| Formula | Symmetry | Case | Theory | Remark | Result |
|---|---|---|---|---|---|
| zinc bromide | I$\bar{4}$2d | point defect Cd$_{Zn}$, 1/10 substitution | HSE06 hybrid DFT | - | calculated largest gap near E$_F$ 4.491 eV; calculated energy separation between the highest filled and lowest empty states 4.491 eV |
| HfZrV2S8 | C2/m | sheet, 1 layer | r2SCAN meta-GGA | - | work function Φ 6.2 eV |
| YLaCa$_2$ | P4mm | - | HSE12s+SOC | - | electronic density of states near the Fermi level (within about 0.2 eV) 1.295 states/eV per atom; average Fermi velocity 1.831 10⁵ m/s |
| Ta2WSi2 | P4/mbm | (100) surface, 13.1 Å film | r²SCAN+SOC | doubtful: it includes the strain energy of another functional's geometry | surface energy per unit area 2.5 J/m^2 |
| HfRhCuZn | F-43m | (110) surface, 8.7 Å film | DFT (PBEsol) | - | surface energy per unit area 1.7 J/m^2 |
| Nb2GaC | R-3m | In substituting for Ga, 1 in 7 | r²SCAN+SOC | - | substitution energy 0.4 eV |
| In$_2$Y$_6$N(111) surface | Fm$\bar{3}$m | 11.1 Å thick film | r2SCAN meta-GGA | - | work function Φ 3.6 eV |
| Mg3CdSeTe3 | Amm2 | - | r2SCAN meta-GGA | - | aggregate shear-wave velocity V$_S$ 1.864 km/s; θ$_D$ from elastic constants 195.8 K |